Calculated properties

Within HSE06 on r²SCAN geometries, 4H-SiC (P63mc) with Ti on 1.56% of the Si sites (7.6×10²⁰ cm⁻³) (periodic array of neutral dopants, site beside 4 C (quasi-cubic), at the undoped r2SCAN lattice, site symmetry 3m, no spin-orbit coupling) (remark: not checked against measurements; another form is close in energy, and other methods may prefer it) is found to have a mean energy of the lowest Ti d resonance in the conduction band relative to the VBM of 3.63 eV, a bottom of the lowest Ti d level in the conduction band, above the valence band edge of 3.46 eV, a top of the lowest Ti d level in the conduction band above the valence band edge of 3.81 eV, an occupation of the lowest Ti d level in the conduction band of 0.0 % and a Ti weight of the lowest Ti d level in the conduction band of 65 %.